r²SCAN+rVV10 gives Si(OEt)4 adsorbed on bare W(110) (adsorbed as the whole molecule, 0.88 per square nanometre) (remark: partly dissociated, with a bond stretched by over 18%; at best metastable, as a reacted form is lower in r2SCAN+rVV10) a shortest bond length between an Si atom of the adsorbate and an W atom of the surface of 2.57 Å, a shortest bond length between an O atom of the adsorbate and an W atom of the surface of 2.18 Å, a largest change in silicon-oxygen bond length on adsorption of 0.365 Å, a largest change in carbon-oxygen bond length on adsorption of 0.024 Å and a largest change in carbon-hydrogen bond length on adsorption of 0.022 Å.